[SevenNet-l3i5 (machine-learned potential)] TiFeO3 (Cmcm): ΔE (vs. Pnma phase) = 55.90 meV atom⁻¹
[r2SCAN] HfGeSi2O8 (Pmmm): me* = 0.50 m0
[r2SCAN] LaCuOS (P4/nmm): computed electronic band gap = 2.0 eV [experimental value: band gap = 3.1 eV (ZrCuSiAs type)]
[revPBE] V2SbPSe6, 2D sheet (remark: doubtful): workfunction = 4.9 eV